Simulation summary

## Co, (111) thin film, ≈8 Å thick, Co → Pt substitution at the outermost Co sites
revPBE results
net magnetic moment μ: 0.96 μ_B/atom

## cubic InSn in Pm-3m, Al_In center, 1 out of 16
GGA-PBEsol results
cell parameter a: 3.725 Å
avg. dopant–NN distance (8 neighbors): 3.031 Å
volumetric strain based on volume per atom: -0.716 %

## Cd5HgS6 in Pm, neutral S vacancy (site 4 of 6), 24-atom cell, from the pure elements
MS2 results
remark: doubtful: it includes the strain energy of another functional's geometry
E_f: 1.91 eV

## alpha-PbF2 in Pnma, In substituting for Pb, 1 in 8
GGA-PBE results
total spin magnetic moment of the cell: 1 Bohr magnetons
highest spin moment of any atom: 0.185 Bohr magnetons

## Ta3N5 in Cmcm, (001) surface, 5.1 Å film
HSE06@PBE results
calculated band-gap energy: 1.82 eV

## orthorhombic CaC2 in Cmcm
GGA-PBE results
cell parameter a: 3.757 Å
cell parameter along the b axis: 8.757 Å
lattice parameter c: 4.765 Å
calculated density: 2.716 g/cm3
mean NN distance: 1.809 Å
shortest interatomic distance: 1.399 Å
expt.: CaC2 (tetragonal, I4/mmm): density 2.22 g/cm³ (298 K)

## triclinic AuCu2Sn3 in P-1
GGA-PBEsol results
electronic density of states near the Fermi level (within about 0.4 eV): 0.354 states/eV per atom

## Co3Au in Pm-3m
GGA-PBEsol results
Debye temperature from elastic constants: 417.7 K

## LiAuAsCl in Pmmn, (010) surface, 11.9 Å film
GGA-PBEsol results
work function Φ: 4.83 eV

## orthorhombic ScPb2TaO6 in Amm2, neutral v_O center (next to 1 Ta), pure-element reservoirs, 30-atom supercell
MACE-MPA-0 (machine-learned potential) results
E_f: 5.34 eV

## hexagonal In2GaAlO6 in P-6m2, Pb_In center, 1 out of 6
GGA-PBE results
remark: doubtful: the moment doesn't fit the electron count, so bands are partly filled on this k-mesh
total spin magnetic moment of the cell: 0.694 Bohr magnetons
highest spin moment of any atom: 0.113 Bohr magnetons

## orthorhombic ZnSe in Imm2, Cl_Se center, 1-in-16 doping, with -0.75% equibiaxial strain parallel to (110)
PET-MAD-S 1.6 (machine-learned potential) results
ΔE_sub: 0.17 eV